{"compound": "Si₄C", "space_group": "R3̄m, no. 166", "method": "r²SCAN", "lattice constant a [Å]": 3.528, "lattice constant c [Å]": 44.44, "density [g/cm³]": 2.587, "mean distance to the nearest neighbour [Å]": 2.084, "shortest distance between two atoms [Å]": 1.910}
{"compound": "Co3Pt2Ni3", "space_group": "P-4m2", "system": "Fe substituting for Co (next to 2 Co, 6 Ni and 4 Pt), 1 in 12", "method": "GGA-PBEsol", "lattice constant a [Å]": 3.620, "lattice constant c [Å]": 7.166, "mean distance from the doped site to its 12 nearest neighbours [Å]": 2.558, "change in volume per atom [%]": 0.208}
{"compound": "calcium gold germanide (Ca₂AuGe₂)", "space_group": "C2/m, no. 12", "system": "Ti dopant on a Ca site (11-fold site), 1 out of 12", "method": "r²SCAN", "lattice constant a [Å]": 10.63, "lattice constant b [Å]": 4.433, "lattice constant c [Å]": 10.65, "mean distance from the doped site to its 11 nearest neighbours [Å]": 3.053, "change in volume per atom [%]": -2.128}
{"compound": "ScCoBN", "space_group": "P4/nmm, no. 129", "method": "r²SCAN", "lattice constant a [Å]": 3.304, "lattice constant c [Å]": 7.267, "density [g/cm³]": 5.388, "mean distance to the nearest neighbour [Å]": 1.782, "shortest distance between two atoms [Å]": 1.484}
{"compound": "Mg3S2Se", "space_group": "Immm", "system": "P substituting for S, 1 in 18", "method": "r²SCAN", "lattice constant a [Å]": 3.748, "lattice constant b [Å]": 5.312, "lattice constant c [Å]": 11.23, "mean distance from the doped site to its 6 nearest neighbours [Å]": 2.651, "change in volume per atom [%]": 0.396}
{"compound": "Cd4SSeTe2", "space_group": "Amm2", "method": "r²SCAN", "lattice constant a [Å]": 4.450, "lattice constant b [Å]": 8.908, "lattice constant c [Å]": 12.50}
{"compound": "MgZnGaAl2", "space_group": "I4mm", "system": "Pb substituting for Mg, 1 in 5", "method": "r²SCAN", "lattice constant a [Å]": 4.028, "lattice constant c [Å]": 11.31, "mean distance from the doped site to its 16 nearest neighbours [Å]": 3.305, "change in volume per atom [%]": 2.062}
{"compound": "NbTeBr₃", "space_group": "P2/c, no. 13", "method": "r²SCAN+D3(BJ)", "lattice constant a [Å]": 6.672, "lattice constant b [Å]": 7.180, "lattice constant c [Å]": 12.61}
{"compound": "Cu₂SiSe₃", "space_group": "Cm, no. 8", "experiment": "Cu2SiSe3 (β, monoclinic, Cc): density = 5.15 g/cm³", "method": "r²SCAN", "lattice constant a [Å]": 6.765, "lattice constant b [Å]": 11.55, "lattice constant c [Å]": 3.886, "density [g/cm³]": 5.237, "mean distance to the nearest neighbour [Å]": 2.327, "mean distance from Cu to its 4 nearest neighbours [Å]": 2.399}
{"compound": "copper indium gallium selenide (Cu₃In₂GaSe₆)", "space_group": "C2, no. 5", "method": "r²SCAN", "lattice constant a [Å]": 8.110, "lattice constant b [Å]": 11.49, "lattice constant c [Å]": 12.83, "β of the conventional cell [°]": 108.4}
{"compound": "hexagonal WO₃", "space_group": "P6/mmm, no. 191", "system": "Hf dopant on a W site, dopant: Hf, 16.7%", "method": "r²SCAN", "lattice constant a [Å]": 7.463, "lattice constant c [Å]": 3.854, "mean distance from the doped site to its 6 nearest neighbours [Å]": 2.039}
{"compound": "Sr₂N₂I", "space_group": "P1̄, no. 2", "system": "Na dopant on a Sr site, 1 out of 12", "method": "r²SCAN", "lattice constant a [Å]": 4.286, "lattice constant b [Å]": 7.029, "lattice constant c [Å]": 8.137, "mean distance from the doped site to its 5 nearest neighbours [Å]": 2.777, "change in volume per atom [%]": -0.134}